Compound, Symmetry, Case, Functional, Result
ordered PbSe0.5Te0.5(11-20) surface, R-3m, t_film = 8.9 Å, PBE, ionization energy 4.69 eV
InGaSeTe, Pm, -, PBE+D3(BJ), ΔH_f -0.37 eV/atom
Pd2SrAs2, I4/mmm, -, r2SCAN, density of states N(E) averaged over approximately E_F ± 0.4 eV 0.416 states/eV per atom
PdPtGeSi(010) surface, P2_1/m, t_film = 7.2 Å, RPBE, density of states N(E) averaged over approximately E_F ± 0.2 eV 0.431 states/eV per atom